We ran PBE0 on KCaF3 (space group Pm-3m) and found that its magnetic moment is 0.00 μB/atom.
In the lab, Y(OH)3 (P63/m) shows a density of 3.81 g/cm³ (hexagonal). We ran r²SCAN+rVV10 on hexagonal Y(OH)₃ and found that its density is 3.91 g/cm³, its energy above competing phases is -28 meV/atom and its cohesive energy is 4.99 eV/atom.
We ran r²SCAN+U on CsFeO₂ (space group Immm, orthorhombic) and found that its magnetic moment is 0.00 μB/atom.
When Th₂NpSi₂ (space group P4/mbm, tetragonal) is calculated with r2SCAN, the density is 9.95 g/cm³, the energy above competing phases is -21 meV/atom, the cohesive energy is 5.76 eV/atom and the states at Fermi level is 0.80 per eV per atom.
We ran r2SCAN on ThRhGe (space group P-6m2, hexagonal) and found that its volume is 21.0 Å³/atom.
We ran r²SCAN+U on Rb₃V₅O₁₄ (space group P31m, trigonal) and found that its formation energy is -2.41 eV/atom.
We ran r²SCAN+U on Pb₂FeTaO₆ (space group P4/mmm, tetragonal) and found that its density is 9.53 g/cm³.
We ran r²SCAN+rVV10 on TaNi₆Al (space group P6₃/mmc, hexagonal) (nonmagnetic calculation) and found that its volume is 11.3 Å³/atom.